Computed values

clean NiSi(010) surface (indexed in Pnma with b as the shortest axis), surface Ni atom (bonded to 4 Si, and to W of the adsorbate; 0.1 Å above the adsorbate-free surface's top heavy atom) beside intact adsorbed W(NtBu)2(NMe2)2, coverage 0.44 per nm² by r²SCAN+rVV10 (remark: the thin slab distorts; the surface is metastable, as it has a lower form; partly dissociated, with a bond stretched by over 18%) -> shortest Ni-Si bond distance 2.23 Å, Ni-Si bond length (max) 2.33 Å, surface–adsorbate Ni–W bond length 2.53 Å